## V10Si6P (P-31m)
r2SCAN results
C11: 398 GPa
C12: 121 GPa
C13: 95.1 GPa
C33: 379 GPa
C44: 124 GPa
C15: 14.1 GPa

## C7H3NO4Pb (P21/c)
r²SCAN+rVV10 results
C11: 39.0 GPa
C12: 20.7 GPa
C13: 24.3 GPa
C22: 22.6 GPa
C23: 17.7 GPa
C33: 59.5 GPa

## Ca2LaSbO6 (#7)
r2SCAN results
C11: 223 GPa
C12: 108 GPa
C13: 85.5 GPa
C22: 228 GPa
C23: 80.8 GPa
C33: 215 GPa

## Pr3Si6N11 (#100)
r2SCAN results
C11: 314 GPa
C12: 133 GPa
C13: 72.8 GPa
C33: 293 GPa
C44: 95.4 GPa
C66: 146 GPa